Computed values

compound & space group & method & bulk modulus B [GPa] \\
\hline
AlBGaP$_{3}$ & P3m1 & MACE-MPA-0 (machine-learned potential) & 92 \\
Pt$_{2}$Se$_{4}$Te$_{2}$V & C2/m & rVV10 & 48 \\
Ca$_{2}$GaNRu & P4/mmm & PBEsol & 88 \\
Ga3In2As4Sb & R3m & PET-OMat-S+D3(BJ) (machine-learned potential) & 54 \\